Crystal & Case & Method & Remark & Defect transition level (0/-1) above E$_{V}$ of In$_{0.5}$Ga$_{0.5}$As [eV] \\
\hline
As on Ga's site with added H near the interface of Al2O3 on As-terminated In0.5Ga0.5As(001) & 8.3 Å into the In0.5Ga0.5As from interface 1, the upper As-terminated (001) face of In0.5Ga0.5As against Al2O3 & HSE & one site in one model; one charge is only metastable; this method missed its lab check & 0.63 \\